Calculated properties

With rev-vdW-DF2//r2SCAN+rVV10, we obtain for the reaction O-[C5H13O2Si]* + MoO2Cl2 → O-MoOCl2(O[C5H13O2Si])* at a full inhibitor layer of trimethoxy(propyl)silane (bound by Si(nPr)(OMe)3 + H* → SiC5H13O2* + CH4O; 2.0 per nm²), less one molecule per cell, on amorphous TiO2 surface with an OH density of 4.1 nm⁻² (simulation cell cross-section 1.46 nm²) (remark: not checked against measurements; one patch of a glass that a learned potential made; other bonds change too) a reaction energy with the products still adsorbed, referenced to the separated reactants of -0.58 eV.
Calculations on the reaction Al(EtCp)(CH3)* → Al(CH3)* + (EtCp)* on Al/Co-terminated CoAl(110) with rev-vdW-DF2 (remark: this method puts whole depositions too far uphill) yield a reaction energy for separately adsorbed reactants and products of 0.03 eV.
Calculations on the reaction RuO4 → RuO3* + O* (opening one of the surface's Si-O bonds) on dried amorphous SiO2, with strained, exposed Si and 1.4 free OH per nm² (1.45 nm² cell) with optB88-vdW//r2SCAN+rVV10 (remark: not checked against measurements; one patch of a glass that a learned potential made; the slab has a lower form) yield a reaction energy to the adsorbed products relative to the separated reactants (annealed surface) of -0.45 eV.
With RPBE//rev-vdW-DF2, we obtain for the surface reaction SiH3Br_ads → SiH3_ads + Br_ads on single-crystal Mo(111) (remark: not checked against measurements) a reaction energy for separately adsorbed reactants and products of -2.06 eV.
With RPBE//rev-vdW-DF2, we obtain for the reaction Al(C2H5)2* + TaBr5* → Al(C2H5)2Br* + TaBr4* on Al-terminated Al3Ta(110) (remark: this method puts whole depositions too far uphill) a reaction energy for separately adsorbed reactants and products of -1.35 eV.
Calculations on the reaction O-H* + MoCl5 → O-MoCl4* + HCl at a full inhibitor layer of butanethiol (bound by BuSH + OH* → C4H9S* + H2O; 4.1 per nm²), less one molecule per cell, on amorphous MoO3, OH coverage 4.1 nm⁻² (native MoOx model) (simulation cell cross-section 1.46 nm²) with r2SCAN+rVV10 (remark: not checked against measurements; one patch of a glass that a learned potential made) yield a reaction energy to the fully separated products, referenced to the separated reactants of -0.18 eV.
Calculations on the elementary step CHCHCCO* + * → C2H2* + CCO* on Cu(111) with rev-vdW-DF2 (remark: not checked against measurements) yield a reaction energy for separately adsorbed reactants and products of 0.21 eV.
Calculations on CH2OH(ads) → CH2(ads) + OH(ads) on mixed-terminated (Al/Sc) Al3Sc(111) with r2SCAN+rVV10//rev-vdW-DF2 (remark: not checked against measurements) yield a reaction energy for separately adsorbed reactants and products of -2.12 eV.
With RPBE//rev-vdW-DF2, we obtain for the reaction Ni(iPr-dad)2* → Ni(iPr-dad)* + iPr-dad* on Ni/Si-terminated NiSi(111) (iPr-dad: 1,4-diisopropyl-1,4-diazabutadiene) (remark: this method puts whole depositions too far uphill; the surface itself rearranges) a reaction energy for separately adsorbed reactants and products of -3.90 eV.
With rev-vdW-DF2, we obtain for the surface reaction Co(CH2CHCH2)* + H* → Co* + CH3CHCH2* on the Si-terminated CoSi2(111) surface (remark: this method puts whole depositions too far uphill) a reaction energy for separately adsorbed reactants and products of 0.64 eV.
With rev-vdW-DF2//r2SCAN+rVV10, we obtain for the etch step (*O)2(*SiH)SiH + H(g) → (*O)(*SiH)SiH• + *OH (H• breaking the Si-O back bond, from the O side; O inserted in two of its back bonds) on Si(100)(2×1) with two H atoms per dimer (one on each Si) (supercell cross-section 1.18 nm²) (remark: not checked against measurements) a reaction energy from separated reactants to product of -0.31 eV.
With rev-vdW-DF2, we obtain for the reaction IrH(CO)3* + H* → Ir(CO)3* + H2* on the Ir(111) surface (remark: this method puts whole depositions too far uphill) a reaction energy for separately adsorbed reactants and products of 0.81 eV.
With rev-vdW-DF2, we obtain for the SiH2Cl* → SiH2* + Cl* step on the Si-terminated PtSi(011) slab (axes b < a < c) (remark: not checked against measurements) a reaction energy for separately adsorbed reactants and products of -0.34 eV.
Calculations on the surface reaction HCOO_ads → HCO_ads + O_ads on single-crystal Rh(211) with r2SCAN+rVV10//rev-vdW-DF2 (remark: not checked against measurements; the slab's lower magnetic state isn't used) yield a reaction energy for separately adsorbed reactants and products of 0.30 eV.
With rev-vdW-DF2//r2SCAN+rVV10, we obtain for the reaction RuCp2 → C10H9Ru* + H* (by C-H scission; RuCp2 = bis(cyclopentadienyl)ruthenium) at a full inhibitor layer of butylphosphonic acid (bound by BuPO3H2 → PC4H10O3* + ½ H2; 5.7 per nm²), less one molecule per cell, on clean (0001) surface of ruthenium (simulation cell cross-section 1.57 nm²) (remark: not checked against measurements; the reference layer relaxed to a lower form) a reaction energy with the products still adsorbed, referenced to the separated reactants of 1.39 eV.
With rev-vdW-DF2//r2SCAN+rVV10, we obtain for the reaction Ru(EtCp)2 → C14H17Ru* + H* (by C-H scission, and then H2O leaves to the gas; Ru(EtCp)2 = bis(ethylcyclopentadienyl)ruthenium) at a full inhibitor layer of (dimethylamino)trimethylsilane (bound by SiMe3(NMe2) + H* → SiC3H9* + C2H7N; 2.8 per nm²), less one molecule per cell, on model native oxide of Cu: Cu2O(100), bridging OH coverage 5.6 per nm² (simulation cell cross-section 1.43 nm²) (remark: not checked against measurements) a reaction energy with the products still adsorbed, referenced to the separated reactants of 0.48 eV and a reaction energy to the fully separated products, referenced to the separated reactants of 1.07 eV.